Computed values

Calculations on an O atom (bonded to 3 In and 1 Ga at 1.90 to 2.23 Å) in amorphous InGaZnO4 generated with a cooling rate of 3 K/ps (pristine structure from quench run 1) with r2SCAN (remark: such values missed their lab check; a learned potential made the glass; the sign means little, as η is near 1) yield a quadrupole coupling C_Q of ¹⁷O of -3.01 MHz and a field-gradient asymmetry η of 0.96.
With a mean-field microkinetic model on optB88-vdW//rev-vdW-DF2 (worse than guessing on published processes), we obtain for thermal Rh ALD on Rh(111) (Rh(Me-amd)(CO)2 + CH3OH) (doses: 10 Pa for 2 s then 100 Pa for 10 s, with 5 s purges, Me-amd: N,N'-dimethylacetamidinate) (remark: this model missed its lab check; the model has no sink for the precursor's carbon, so any that stays limits growth; unlimited, CVD-like growth from an endless supply of gas, with solid C favoured) a net Rh growth per cycle (300 °C) of 3.4 atoms/nm² and a net Rh growth per cycle (400 °C) of 37 atoms/nm².
Calculations on an O atom (in C2H3O; bonded to C, and to Hf of the surface) of reacted acetic acid (split into C2H3O (on Hf and O) and OH (on Hf)) on pristine (001) facet of m-HfO2 (adsorbed at a surface density of 0.95 × 10¹⁴ per cm²) with r²SCAN ΔSCF on r²SCAN+rVV10 geometries (remark: its lab check passed, but had no case like this; the surface is metastable, as it has a lower form; other products may be lower) yield a core-level O 1s binding energy (from the vacuum level of the adsorbate-free surface, calibrated to one measured line) of 538.14 eV, a core-level O 1s binding-energy shift (relative to the substrate's own line) of 2.09 eV, an initial-state part of the O 1s shift (relative to the substrate's own line) of 1.06 eV and a final-state (screening) part of the O 1s shift (relative to the substrate's own line) of 1.03 eV.
Calculations on B incorporated on the Zn sublattice in wurtzite ZnO in P63mc with r²SCAN with HSE06 band edges + a hydrogenic model with r²SCAN's band mass (remark: the host's gap may be too narrow; this method missed its lab check) yield a transition level above valence band (+1/0) of 2.51 eV and a transition level below conduction band (+1/0) of 0.03 eV.